Computed values

freestanding (101)-oriented HfO$_{2}$ thin film 8 cation layers thick, cut from the ferroelectric orthorhombic Pca2_1 phase, polar axis along c, 3 HCl adsorbed on each surface per 36 Å² cell by r²SCAN+rVV10 (remark: not checked against measurements; it may have no barrier to the lower form; only metastable) -> percent change in the distance between cation planes 7 and 8 with respect to the bulk (counting from the positively polarized surface) 5.9 %
a-InGaZnO (In:Ga:Zn = 5:1:3), Zn atom (bonded to 4 O; 2.80 Å from the defect) at an O vacancy holding one H (charge +1; as H on metal; the missing O was bonded to 2 In and 2 Zn; nearest metals In at 1.9 Å, Zn at 2.0 Å, Zn at 2.4 Å, In at 2.6 Å and Ga at 3.5 Å) by HSE06 on r²SCAN geometries (remark: such values missed their lab check; a learned potential made the glass) -> electric quadrupole interaction constant C_Q(⁶⁷Zn) 25.1 MHz
Si-Si scission by F⁻(aq) (Si model cluster: Si(OH)$_{3}$-SiH(SiH$_{3}$)$_{2}$), 3 extra explicit H2O, [etchant] = 1 M, associative pathway by ωB97M-V/C-PCM//B3LYP-D4 (remark: this method missed its lab check) -> Gibbs free energy barrier at 25 °C (largest rise from the reactants or any preceding minimum) 35.0 kJ/mol, base-10 logarithm of the per-bond Eyring rate in s⁻¹ at 25 °C and an etchant concentration of 1 mol L⁻¹ 6.7
hydroxylated monoclinic ZrO$_{2}$($\bar{1}$11) surface (4.5 bridging OH/nm²), N atom (bonded to 2 C and Hf; one of 2 alike) of intact adsorbed Hf(NEtMe)4, coverage = 0.75/nm2 by r²SCAN on r²SCAN+rVV10 geometries (remark: at best metastable, as a reacted form is lower; a bond of the surface opens) -> Q$_{Bader}$ of N (ground state) -1.28 e, final-state Bader charge of N, including the core-hole charge -1.20 e, Bader electrons gained by the adsorbate upon core-hole creation (overestimates the charge transfer) 0.19, peak-to-peak variation of the initial-state nitrogen 1s shift among like atoms 0.07 eV
TaCl$_{5}$* → TaCl$_{4}$* + Cl* on H-precovered, Al-terminated Al$_{3}$Ta(110) (17.2 H/nm²), surface cell area 1.4 nm² by harmonic transition-state theory on optB88-vdW//rev-vdW-DF2 (remark: the same calculation in rev-vdW-DF2 missed its lab check on clean surfaces' barriers; the surface itself rearranges; it may split as it lands; the search may have missed a lower arrangement of the layer; may include a further rebuilding of the surface; may be too fast, as any rise to the separated fragments isn't counted) -> 200 °C forward rate constant, log10(k/s⁻¹) 10.9, 300 °C forward rate constant, log10(k/s⁻¹) 11.1, 400 °C forward rate constant, log10(k/s⁻¹) 11.2
cation-codoped polar orthorhombic HfO$_{2}$ containing Sr (3.12% of cation sites) and Nb (6.25% of cation sites), zero stress, one Hf$_{29}$Nb$_{2}$SrO$_{64}$ special quasirandom structure (SQS) by HSE06 (remark: not checked against measurements) -> theoretical band gap (counting any defect levels) 4.68 eV
monoclinic (P21/c) HfO2 with Lu on 6.25% of the cation sites and compensating vacancies on 1.56% of the O sites, clamped to the polar phase's (001) plane at +2% biaxial strain, in its own lowest orientation, one quasi-random Hf30Lu2O63 cell by r²SCAN+rVV10 -> mean Lu charge state from Bader partitioning, positive for electron loss 2.20 e, mean Hf charge state from Bader partitioning, positive for electron loss 2.72 e, mean O charge state from Bader partitioning, positive for electron loss -1.36 e
amorphous GaZnO_x (Ga/Zn = 1/1), O atom (bonded to 1 Ga and 2 Zn; 3.60 Å from the defect) at an O vacancy (charge +2; the missing O was bonded to 2 Ga and 1 Zn; nearest metals Ga at 3.0 Å, Zn at 3.0 Å, Ga at 3.0 Å, Ga at 3.0 Å and Ga at 3.7 Å) by HSE06 on r²SCAN geometries (remark: such values missed their lab check; a learned potential made the glass; includes a lasting rearrangement of the glass) -> ¹⁷O C_Q -5.40 MHz
the aqueous oxidation of the Ge-Ge bond of GeH(GeH3)(SiH3)-GeH3 (a cluster model of SiGe) by H2O2, 3 further explicit waters, etchant at 1 mol/L, one-step oxidation by r²SCAN-D4/SMD//B3LYP-D4 (remark: this method missed its lab check) -> transition-state Gibbs free energy relative to separated reactants, formation of 2 Ge-O bonds with Ge-Ge and O-O cleavage at 25 °C 137.0 kJ/mol
C-type yttrium sesquioxide, germanium–hafnium defect pair (Ge$_\text{Y}$–Hf$_\text{Y}$), charge -1, spin 1/2, on the Y site with 6 O at a mean 2.28 Å and the Y site with 6 O at a mean 2.28 Å, about C1 symmetry, nucleus: Hf with 6 O at 1.97 to 2.22 Å, part of the defect, 3.86 Å from the atom with the most spin by PBEsol on HSE06 geometries (remark: the isotropic part lacks core polarization) -> isotropic hyperfine coupling constant of ¹⁷⁷Hf -0.63 MHz, ¹⁷⁷Hf dipolar HFC A$_{dip}$ (A∥ = A$_{iso}$ + 2A_dip) 0.07 MHz
α-cristobalite SiO2(101) with 4.9 single silanols per nm², band of the Hf-O stretch of OH bonded to Hf (the highest in wavenumber of 3 such; one mode per cell) at the reacting site before the step Hf-O-H* + AlMe3 → Hf-O-AlMe2* + CH4 (earlier: HfCl4 binds at O-H and loses Cl as HCl, then H2O replaces the grafted group's Cl with OH, releasing HCl (three times)), 1.6 nm² cell by PBEsol -> average bond length for the stretching mode 1.915 angstrom
bare AlN(10-10), ordered monolayer of the amine C12H27N (R-NH2 → RNH2*, R = dodecyl), 2.59 molecules per nm², 2 per cell by optB88-vdW on rev-vdW-DF2 geometries (remark: not checked against measurements; protons moved, so the layer isn't quite the equation's product) -> energy change per molecule on reaction of the gas with the uncoated surface (negative if energy is released) -3.86 eV